Calculated properties

Crystal; Space group; Functional; Result
Zr3CN2; P-3m1; r2SCAN; "average Bader volume of Zr 11.5 Å^3; average Bader volume of C 14.1 Å^3; average Bader volume of N 13.0 Å^3"
PaHIBr; R3m; r2SCAN+rVV10; "average Bader volume of Pa 21.0 Å^3; average Bader volume of H 7.0 Å^3; average Bader volume of I 39.4 Å^3; average Bader volume of Br 33.7 Å^3"
C₂₈H₂₈CoN₂O₁₂; P1̄; r2SCAN+rVV10; "average Bader volume of N 10.1 Å^3; average Bader volume of H 4.3 Å^3; average Bader volume of Co 9.4 Å^3; average Bader volume of C 9.0 Å^3; average Bader volume of O 16.3 Å^3"
TiTa₂Pt; Ama2; r2SCAN; "average Bader volume of Ti 10.3 Å^3; average Bader volume of Ta 16.2 Å^3; average Bader volume of Pt 24.1 Å^3"
LaRh₆SiSb₃; P6̄m2; r2SCAN; "average Bader volume of La 20.6 Å^3; average Bader volume of Rh 17.3 Å^3; average Bader volume of Si 10.5 Å^3; average Bader volume of Sb 19.0 Å^3"
MgRh₂PdB; P4/mmm; r2SCAN; "average Bader volume of Mg 5.8 Å^3; average Bader volume of Rh 19.2 Å^3; average Bader volume of Pd 18.7 Å^3; average Bader volume of B 6.1 Å^3"
Pb₃HgO₃; R3̄; r2SCAN+rVV10; "average Bader volume of Pb 26.8 Å^3; average Bader volume of Hg 37.7 Å^3; average Bader volume of O 14.9 Å^3"
B20 CoSi; -; r2SCAN; "average Bader volume of Co 10.9 Å^3; average Bader volume of Si 10.2 Å^3"
Hf2PdPt3; P4mm; r2SCAN; "average Bader volume of Hf 12.1 Å^3; average Bader volume of Pd 17.8 Å^3; average Bader volume of Pt 20.2 Å^3"
Fe₃Ni₂Rh₃; Immm; r2SCAN; "average Bader volume of Fe 10.1 Å^3; average Bader volume of Ni 11.5 Å^3; average Bader volume of Rh 16.1 Å^3"
La₂PtIn₈; P4/mmm; r2SCAN; "average Bader volume of La 23.4 Å^3; average Bader volume of Pt 25.5 Å^3; average Bader volume of In 26.0 Å^3"
SrNi₂Si₂N; I4/mmm; r2SCAN; "average Bader volume of Sr 16.6 Å^3; average Bader volume of Ni 15.0 Å^3; average Bader volume of Si 12.1 Å^3; average Bader volume of N 15.9 Å^3"